Calculated properties

Compound & System & Method & Remark & Result \\
\hline
pristine ($\bar{1}$11) facet of m-HfO$_2$ & O atom (in ClOS; bonded to S, and to Hf of the surface) of reacted SOCl2 (split into ClOS (on Hf and O) and Cl (on Hf)), surface coverage 0.76 nm⁻² & PBEsol ΔSCF on r²SCAN+rVV10 geometries & its lab check passed, but had no case like this; other products may be lower & O 1s BE (vs. E$_{vac}$ of the adsorbate-free surface, one-point calibration to experiment) 537.80 eV; XPS chemical shift of O 1s from the substrate component 2.15 eV \\
(001)-oriented anatase TiO$_2$ after surface hydroxylation (4.7 × 10¹⁴ terminal OH groups/cm²) & surface O atom (bonded to 2 Ti, and to Ti of the adsorbate; 1.1 Å below the adsorbate-free surface's top heavy atom) beside the adsorbed product of the step O-H* + Ti(OMe)4 → O-Ti(OMe)3* + MeOH, surface coverage 0.78 nm⁻² & PBEsol ΔSCF on r²SCAN+rVV10 geometries & its lab check passed, but had no case like this; the real surface's full reconstruction is left out; the product may have lower forms & O 1s BE (vs. E$_{vac}$ of the adsorbate-free surface, one-point calibration to experiment) 535.33 eV; XPS chemical shift of O 1s from the substrate component -0.35 eV \\
α-cristobalite SiO2(101) with 4.9 single silanols per nm² & O atom (in C6H18N3O3Zr; bonded to 2 O; accepting an H bond from O) of the adsorbed product of the step O-Zr(NMe2)3* + O3 → O-Zr(NMe2)2(NMeCH2-OOOH)* (earlier: Zr(NMe2)4 binds at O-H and loses NMe2 as HNMe2), coverage 0.61 per nm² & PBEsol ΔSCF on r²SCAN+rVV10 geometries & its lab check passed, but had no case like this; the product may have lower forms; less sure, as electrons probably drifted into a level that the hole pulls down & O 1s BE (vs. E$_{vac}$ of the adsorbate-free surface, one-point calibration to experiment) 540.71 eV; XPS chemical shift of O 1s from the substrate component 2.77 eV \\
hydroxylated α-Al$_2$O$_3$(0001) surface with 15.3 bridging OH groups per nm² & surface O atom (bonded to H and 2 Al, and to Ti of the adsorbate; level with the adsorbate-free surface's top heavy atom) beside the adsorbed product of the step O-H* + O-TiCl3* → (O)2TiCl2* + HCl (earlier: TiCl4 binds at O-H and loses Cl as HCl), surface coverage 0.73 nm⁻² & PBEsol ΔSCF on r²SCAN+rVV10 geometries & its lab check passed, but had no case like this; the product may have lower forms & O 1s BE (vs. E$_{vac}$ of the adsorbate-free surface, one-point calibration to experiment) 536.21 eV; XPS chemical shift of O 1s from the substrate component 1.87 eV \\
hydroxylated wurtzite ZnO(0001), with 5.6 bridging OH per nm² & surface O atom (bonded to H and 2 Zn; donating an H bond to O; 0.2 Å above the adsorbate-free surface's top heavy atom) beside reacted iPrOH (split into C3H7O (on Zn) and H (on O)), coverage 0.92 per nm² & r²SCAN ΔSCF on r²SCAN+rVV10 geometries & the slab has an unscreened polarization field; the slab's own field lowers the top's lines by roughly 0.2 eV against the substrate's; other products may be lower & O 1s BE (vs. E$_{vac}$ of the adsorbate-free surface, one-point calibration to experiment) 533.45 eV; XPS chemical shift of O 1s from the substrate component 0.17 eV; initial-state component of the O 1s binding energy shift with respect to the substrate line -0.68 eV \\
OH-terminated m-ZrO$_2$($\bar{1}$11) (4.5 bridging OH nm⁻²) & O atom (in C12H10Co2O6; bonded to C; one of 5 alike) of reacted dicobalt hexacarbonyl tert-butylacetylene (rearranged), surface coverage 0.75 nm⁻² & PBEsol ΔSCF on r²SCAN+rVV10 geometries & its lab check passed, but had no case like this; other products may be lower; less sure, as electrons probably drifted into a level that the hole pulls down & O 1s BE (vs. E$_{vac}$ of the adsorbate-free surface, one-point calibration to experiment) 538.73 eV; XPS chemical shift of O 1s from the substrate component 3.90 eV \\